Crystal	System	Theory	Remark	Transition level above valence band of 4H-SiC (+2/0) [eV]
H-decorated P_C near the interface of SiO$_{2}$ on 4H-SiC(11-20)	2.1 Å into the 4H-SiC from interface 1	DFT (r2SCAN)	one site in one model; includes a wider rearrangement of the stack; the same calculation in HSE06 missed its lab check	0.63
an O vacancy near the interface of Al2O3 on 4H-SiC(0001)	0.8 Å into the amorphous Al2O3 from interface 1, the Si face, (0001), of 4H-SiC against Al2O3	HISS	one site in one model; includes a wider rearrangement of the stack; a lower structure may be missing; the same calculation in HSE06 missed its lab check	1.49